Computed values

HSE06 on r²SCAN geometries predicts that an O atom (bonded to 3 In and 1 Ga; to 2 In and 1 Ga without the defect; 2.48 Å from the defect) at interstitial H (charge -1; as a hydroxyl; nearest metals Ga at 2.4 Å, In at 2.7 Å, Ga at 2.7 Å, In at 2.9 Å and Ga at 3.2 Å) in amorphous InGaZnO₄ cooled from the melt at 3 K/ps (remark: such values missed their lab check; a learned potential made the glass; it may ionize in a larger cell; metals trap two of the electrons, and in HSE06 such forms are almost never as stable as charge +1) has a quadrupole coupling C_Q of ¹⁷O of -3.21 MHz.
HSE06 on r²SCAN geometries gives an O atom (bonded to 3 In and 1 Zn; 2.63 Å from the defect) at interstitial H (charge -1; as H on metal; nearest metals In at 1.8 Å, Zn at 2.2 Å, Zn at 2.5 Å, Zn at 3.2 Å and In at 3.3 Å) in a-In–Ga–Zn–O with cation ratio In:Ga:Zn = 5:1:6 (remark: such values missed their lab check; a learned potential made the glass; usually not the lowest form at this charge) a quadrupole coupling C_Q of ¹⁷O of -2.52 MHz.